Calculated properties

- SnTe in Pnma, #62, at 4 gigapascals: rVV10 (remark: without LO-TO splitting) highest optical phonon frequency at Γ 137 cm-1
- Rh3Al5 in Cmm2, #35: PET-MAD-S 1.6 (machine-learned potential) average volume per atom 14.1 Å³ per atom
- Ca2AuCuP2 in P-6m2, #187, biaxially strained by +1% in the (10-10) plane: HSE (remark: without LO-TO splitting) highest optical phonon frequency at Γ 283 cm-1
- ordered Sr0.75Ca0.25RhSn in I4mm, #107: SevenNet-l3i5 (machine-learned potential) transverse sound velocity vt of the polycrystalline aggregate 0.985 km s⁻¹, Debye temperature from elastic constants 110.7 K